DFT results

- rutile TiO2 with 1 Zn for Ti and 1 interstitial Zn in 16 formula units, lowest arrangement found, stress-free, space group Cm: PBEsol (remark: not checked against measurements; the rutile cell can't hold a distortion that may lower it) lowest zone-center optical phonon (49-atom cell, no LO-TO splitting) 64 cm-1, highest zone-center optical phonon (49-atom cell, no LO-TO splitting) 808 cm-1
- Ruddlesden-Popper Sr<sub>4</sub>Ti<sub>3</sub>O<sub>10</sub> with 1 Sr replaced by Ba per 2 formula units, stress-free, space group Amm2: PBEsol (remark: not checked against measurements) lowest zone-center optical phonon (34-atom cell, no LO-TO splitting) 27 cm-1, highest zone-center optical phonon (34-atom cell, no LO-TO splitting) 807 cm-1
- perovskite CaTiO3 with 1 Na for Ca and 1 Ta for Ti in 8 formula units, one quasi-random cell, stress-free, space group P1: PBEsol (remark: not checked against measurements) lowest zone-center optical phonon (40-atom cell, no LO-TO splitting) 50 cm-1, highest zone-center optical phonon (40-atom cell, no LO-TO splitting) 845 cm-1
- perovskite CaTiO3 with 1 Zn for Ti and 2 Ta for Ti in 8 formula units, lowest arrangement found, stress-free, space group P1: PBEsol (remark: not checked against measurements) lowest zone-center optical phonon (40-atom cell, no LO-TO splitting) 68 cm-1, highest zone-center optical phonon (40-atom cell, no LO-TO splitting) 821 cm-1
- a (111) superlattice of perovskite BaTiO3 and BaZrO3, 1 and 1 cation planes in turn, stress-free, space group Fm-3m: PBEsol (remark: not checked against measurements) lowest zone-center optical phonon (40-atom cell, no LO-TO splitting) 92 cm-1, highest zone-center optical phonon (40-atom cell, no LO-TO splitting) 777 cm-1
- anatase-phase TiO<sub>2</sub> with 1 Bi substituted for Ti and 1 H inserted interstitially in a cell of 16 formula units, lowest arrangement found, stress-free, space group Pm: PBEsol (remark: not checked against measurements) lowest zone-center optical phonon (49-atom cell, no LO-TO splitting) 55 cm-1, highest zone-center optical phonon (49-atom cell, no LO-TO splitting) 3424 cm-1
- perovskite SrZrO<sub>3</sub> containing 1 Sr vacancy and 2 interstitial H per 8 formula units, lowest arrangement found, stress-free, space group Pm: PBEsol (remark: not checked against measurements) lowest zone-center optical phonon (41-atom cell, no LO-TO splitting) 59 cm-1, highest zone-center optical phonon (41-atom cell, no LO-TO splitting) 3587 cm-1
- perovskite-type SrZrO<sub>3</sub> with 1 Sr atom and 1 O atom removed from a cell of 8 formula units, lowest arrangement found, stress-free, space group Pm: PBEsol (remark: not checked against measurements) lowest zone-center optical phonon (38-atom cell, no LO-TO splitting) 50 cm-1, highest zone-center optical phonon (38-atom cell, no LO-TO splitting) 805 cm-1
- coherent, periodic multilayer of rock-salt-type MgO and ZnO with layers parallel to (111), 1 and 1 cation planes in turn, stress-free, space group R-3m: PBEsol (remark: not checked against measurements) lowest zone-center optical phonon (16-atom cell, no LO-TO splitting) 132 cm-1, highest zone-center optical phonon (16-atom cell, no LO-TO splitting) 537 cm-1
- Ruddlesden-Popper Sr<sub>5</sub>Ti<sub>4</sub>O<sub>13</sub> with 1 Ti replaced by Sn per 2 formula units, stress-free, space group P1: PBEsol (remark: not checked against measurements) lowest zone-center optical phonon (44-atom cell, no LO-TO splitting) 25 cm-1, highest zone-center optical phonon (44-atom cell, no LO-TO splitting) 809 cm-1
- anatase TiO<sub>2</sub>/SiO<sub>2</sub> (001) superlattice, 2 and 1 cation planes in turn, stress-free, space group C2/c: PBEsol (remark: not checked against measurements) lowest zone-center optical phonon (36-atom cell, no LO-TO splitting) 85 cm-1, highest zone-center optical phonon (36-atom cell, no LO-TO splitting) 876 cm-1
- TiO<sub>2</sub> in the rutile structure with 4 V in place of Ti and 1 vacant Ti site for every 16 formula units, lowest arrangement found, stress-free, space group C2: PBEsol (remark: not checked against measurements) lowest zone-center optical phonon (47-atom cell, no LO-TO splitting) 40 cm-1, highest zone-center optical phonon (47-atom cell, no LO-TO splitting) 914 cm-1